DFT results

Q: What does HISS give for interstitial H near the interface of SiO2 on Si(110) (3.0 Å into the amorphous SiO2 from interface 2, bonded to 1 O at charge +1, bonded to 1 Si at charge -1, Fermi level at the VBM of Si, against H2 molecules) (remark: one site in one model; not checked against measurements)?
A: The formation energy (charge +1) is 0.25 eV.

Task: estimate the rev-vdW-DF2 result for the band of the C-H stretch of CH bonded to three Si (one mode per cell) at the reacting site before the step Cl* + H* → HCl(g) (at neighbouring atoms of two dimers in one row (Si-Cl and C-H)) on otherwise clean Si(001)-2×1 (2.4 nm² cell) (remark: not checked against measurements).
Answer: infrared intensity (per cell, field normal to the surface) 0.1 km/mol

Q: What does harmonic transition-state theory on RPBE//rev-vdW-DF2 give for the reaction HCOOH* → HCOO* + H* on Mo(110) precovered with 2.7 CH2CHCH2 per nm² (1.12 nm² cell) (remark: further bonds break past the saddle)?
A: The log10 of the forward rate constant in s⁻¹ (200 °C) is 10.4, the log10 of the forward rate constant in s⁻¹ (300 °C) is 10.9, the log10 of the forward rate constant in s⁻¹ (400 °C) is 11.3 and the log10 of the backward rate constant in s⁻¹ (300 °C, per site at unit coverages) is -0.7.

Q: What does DD-PBE0 give for H_i in a-In-Ga-Mg-O (In:Ga:Mg = 1:1:1) (mean value over the sites) (remark: a learned potential made the glass; not checked against measurements; some of its traps are shallow in r2SCAN, and may ionise in a larger cell)?
A: The energy as a hydroxyl beside two trapped electrons less that as a hydride (charge -1) is -0.45 eV.

Task: estimate the r²SCAN result for the NbOI2 monolayer (NbOI2 structure type) (subjected to -1% biaxial strain, after structural optimization of a polar input geometry) (remark: the same calculation in r2SCAN+rVV10 missed its lab check).
Answer: polar displacement of the metals along the metal-oxygen chain axis 0.089 Å

Task: estimate the HSE06 result for Si on Hf's site near the interface of amorphous HfO2 on amorphous In3GaZn2O8 (2.5 Å into the amorphous HfO2 from interface 1, at a site bonded to 8 O) (remark: one site in one model; the glass itself may hold the carrier; involves a charge at which the stack's own anions bond to each other; not converged with the cell's size; this method missed its lab check).
Answer: transition level above valence band of amorphous In3GaZn2O8 (+4/+2) 0.27 eV, transition level below conduction band of amorphous In3GaZn2O8 (+4/+2) 1.99 eV, transition level above valence band of amorphous HfO2 (+4/+2) 0.71 eV and transition level below conduction band of amorphous HfO2 (+4/+2) 4.84 eV

Q: What does HSE06 on r2SCAN geometries give for an In atom (bonded to 5 O at 2.08 to 2.25 Å) in amorphous In-Zn oxide (In:Zn = 2:1) (defect-free, quenched sample 6) (remark: such values missed their lab check, which had only other elements; a learned potential made the glass; the sign means little, as η is near 1)?
A: The quadrupole coupling C_Q of ¹¹⁵In is 232 MHz.

Task: estimate the ωB97M-V/C-PCM//B3LYP-D4 result for the NH2O⁻ etching step breaking the Si-H bond of Si(OH)-H on an edge of a ten-atom silicon cage cluster (H-capped, (100)-face-like), aqueous (3 added explicit waters, c(etchant) = 1 mol/L, along the associative path) (remark: this method missed its lab check).
Answer: Gibbs energy barrier at 25 °C (largest rise from the reactants or any minimum reached first) 53.9 kJ/mol and log10 of the Eyring rate per bond in s⁻¹ (25 °C, 1 mol/L of etchant) 3.4

Q: What does r²SCAN give for the recoil ejection of Ti from the surface of initially adsorbate-free TiN(100) slab with O added at an areal density of 22.4 nm⁻² (primary knock-on atom Ti, 2.15 Å deeper than the outermost atom, 5 Ti–O bonds to the slab, directed along the normal toward vacuum, 0.71 nm² cell, 0 K) (remark: not checked against measurements; the free atom's calculated spin isn't the real one's)?
A: The frozen-atom removal energy (to take neutral Ti far away with every atom frozen) is 14.54 eV.

Q: What does PBEsol + non-self-consistent spin-orbit coupling on rescaled r2SCAN geometries give for a suspended (001)-oriented film, 1.11 nm in thickness, of Al3Hf in No. 139 (Al3Ti-type (D022), 5 atomic planes, Al-terminated top and bottom)?
A: The density of states at the Fermi level is 0.363 states/(eV atom).

Task: estimate the PW6B95-D3(BJ)//ωB97X-D3(BJ) result for the gas-phase protolysis Sc(acac)3 + HI → Sc(acac)2I + Hacac (Hacac: acetylacetone (enol), acac: acetylacetonate) (remark: the same calculation in ωB97M-V missed its lab check on transition metals' reaction enthalpies).
Answer: reaction enthalpy at 298 K 31.5 kJ/mol

Q: What does r2SCAN+rVV10//rev-vdW-DF2 give for the reaction Rh(Cp)* → Rh(cyclo[CCHCHCHCH])* + H* on Al/Rh-terminated RhAl(110) precovered with 4.9 AlCl per nm² (A = 1.01 nm²) (remark: the same calculation in rev-vdW-DF2 missed its lab check on clean surfaces' barriers)?
A: The energy of the transition state less that on the clean surface, both relative to the gas is -1.22 eV.

Task: estimate the ωB97M-V//ωB97X-D3(BJ) result for the formation of Sc(GeH2Br)Br2 from ScBr3 and GeH2 via gas-phase insertion (remark: this method missed its lab check on transition metals' reaction enthalpies; the bond is only partly broken in the product).
Answer: reaction enthalpy at 298 K -141.6 kJ/mol, Gibbs energy of reaction at 100 °C and 1 bar -85.2 kJ/mol, Gibbs energy of reaction at 200 °C and 1 bar -69.8 kJ/mol, Gibbs energy of reaction at 300 °C and 1 bar -54.5 kJ/mol and Gibbs energy of reaction at 400 °C and 1 bar -39.4 kJ/mol

Task: estimate the LAK on r2SCAN geometries result for a Zn atom (bonded to 3 O; to 4 O without the defect; 2.25 Å from the defect) at an O vacancy holding two H (charge +2; as one H on metal and a hydroxyl; the missing O was bonded to 4 Zn; nearest metals Zn at 1.9 Å, Zn at 1.9 Å, Zn at 2.3 Å, Zn at 2.9 Å and Zn at 3.1 Å) in amorphous Ga-Zn oxide (Ga:Zn = 1:5) (remark: such values missed their lab check; a learned potential made the glass).
Answer: quadrupole coupling C_Q of ⁶⁷Zn 52.4 MHz

Q: What does r²SCAN give for interstitial Ag in Ga7AlAs8 in F-43m (an ordered alloy)?
A: The Bader charge of the Ag atom (defect charge +1) is 0.11 e.

Q: What does HSE06 give for the Li–Si complex (Li(i)–Si(Hf)) in monoclinic HfO2 (minimum-energy configuration at every charge state) (remark: not checked against measurements)?
A: The change in formation energy at a hydrostatic volume change of -1.5% (charge -1, Fermi level at the valence band top) is 197 meV, the change in formation energy at a hydrostatic volume change of +1.5% (charge -1, Fermi level at the valence band top) is -179 meV, the change in formation energy at -2% biaxial strain in the (001) plane (charge -1, Fermi level at the valence band top) is 430 meV, the change in formation energy at +2% biaxial strain in the (001) plane (charge -1, Fermi level at the valence band top) is -428 meV, the change in formation energy at -1% strain under uniaxial stress along [100] (charge -1, Fermi level at the valence band top) is 131 meV and the change in formation energy at +1% strain under uniaxial stress along [100] (charge -1, Fermi level at the valence band top) is -139 meV.

Task: estimate the HSE06 on r2SCAN geometries result for a Zn atom (bonded to 4 O; 2.90 Å from the defect) at an O vacancy with one H 3.5 Å away (charge -1; as H on metal; the missing O was bonded to 1 In and 3 Zn; the metals nearest to the vacant site are Zn at 1.5 Å, Zn at 2.0 Å, Zn at 2.1 Å, In at 2.1 Å and In at 3.5 Å) in amorphous In-Zn-O with In:Zn = 1:3 (remark: such values missed their lab check; a learned potential made the glass; it may ionize in a larger cell; metals trap two of the electrons, and in HSE06 such forms are almost never as stable as charge +1).
Answer: quadrupole coupling C_Q of ⁶⁷Zn 17.6 MHz

Task: estimate the HSE06 result for an O vacancy with Mg in place of Hf beside it near the interface of amorphous HfO2 on amorphous SiO2 (at a depth of 0.3 Å in amorphous HfO2 from interface 1) (remark: one site in one model; a metastable level; the glass itself may hold the carrier; this method missed its lab check).
Answer: transition level above valence band of amorphous HfO2 (0/-1) 5.25 eV

Task: estimate the r²SCAN result for an O atom (bonded to 1 In, 1 Ga and 2 Zn; 3.84 Å from the defect) at an O vacancy (charge +2; the missing O was bonded to 2 In, 1 Ga and 1 Zn; nearest metals Zn at 2.2 Å, In at 2.3 Å, In at 2.3 Å, Ga at 2.9 Å and Ga at 3.2 Å) in amorphous In-Ga-Zn-O (In:Ga:Zn = 1:3:2) (remark: not checked against measurements; a learned potential made the glass; without the cell's charged background, about 0.2 eV higher per unit of positive charge; with the core hole its sign may differ).
Answer: initial-state O 1s binding-energy shift (relative to its element's mean in the defect-free film) 0.27 eV and initial-state O 1s binding-energy shift (relative to the same atom without the defect) 0.11 eV

Task: estimate the RPBE//rev-vdW-DF2 result for the reaction Ru(C2H5)Cp(CO)2* → Ru(C2H4)Cp(CO)2* + H* on Ru(10-15) precovered with 11.8 H per nm² (1.69 nm² cell) (remark: the barrier may be too high, as the path starts above the reactants' lowest state).
Answer: energy of the transition state relative to the gas-phase reactant 2.17 eV

Task: estimate the r²SCAN result for the H–Zr complex (H(i)–Zr(La)) in hexagonal La2O3 (0 charge state, on the oxygen site with 4 lanthanum neighbors between 2.37 and 2.45 Å).
Answer: Bader charge of O (one atom 1.2 Å from the defect's centre) -1.37 e, Bader charge of La (one atom 1.9 Å from the defect's centre) 2.07 e, Bader charge of O (one atom 2.0 Å from the defect's centre) -1.36 e, Bader charge of O (mean over 2 atoms 2.8 Å from the defect's centre) -1.38 e, Bader charge of O (mean over 2 atoms 3.1 Å from the defect's centre) -1.35 e and Bader charge of La (mean over 3 atoms 3.3 Å from the defect's centre) 2.08 e

Task: estimate the transition-state theory on rev-vdW-DF2//r2SCAN+rVV10 result for the reaction GeCl2(g) + Cl* → GeCl3* (insertion in a surface bond) at a surface Sn atom next to Ge on chlorine-passivated germanium (001) surface with 2×1 periodicity (surface supercell of 2.56 nm²) (remark: not checked against measurements).
Answer: log10 of the rate of crossing the barrier in s⁻¹ (from the gas at 1 Torr, per free site, 300 °C) -0.2, log10 of the rate of crossing the barrier in s⁻¹ (from the gas at 1 Torr, per free site, 400 °C) 0.0, log10 of the rate of crossing the barrier in s⁻¹ (from the gas at 1 Torr, per free site, 500 °C) 0.1, log10 of the rate constant of crossing the barrier in s⁻¹ (from the adsorbed state, 300 °C) 8.8, log10 of the rate constant of crossing the barrier in s⁻¹ (from the adsorbed state, 400 °C) 9.3 and log10 of the rate constant of crossing the barrier in s⁻¹ (from the adsorbed state, 500 °C) 9.7

Q: What does rev-vdW-DF2 give for HCN* on Al-terminated D0₂₃ (tI16) ZrAl3(110) (remark: this method missed its lab check on binding energies)?
A: The harmonic free energy of adsorption at 10 Pa (200 °C) is -0.64 eV, the harmonic free energy of adsorption at 10 Pa (300 °C) is -0.38 eV and the harmonic free energy of adsorption at 10 Pa (400 °C) is -0.12 eV.

Task: estimate the HISS + one-dimensional multiphonon theory with HSE06 coupling result for Ga on Si's site next to vanadium (V, which isn't a vacancy) on Si's site in 4H-SiC in P63mc (on the hexagonal site of Si and the quasi-cubic site of Si, net spin 1 μB at charge -1 and 2 μB at charge -2) (remark: the pair isn't bound at some charges; such values missed their lab check badly, and real capture can be far faster).
Answer: direct multiphonon capture cross-section at 300 K (electron capture at charge -1) 2.2e-19 cm²